DFT results

1. Sc-Ga-Al compound ScGaAl (space group Pmma): r2SCAN+SOC N(E) within ~0.2 eV of E_F 0.364 states/eV per atom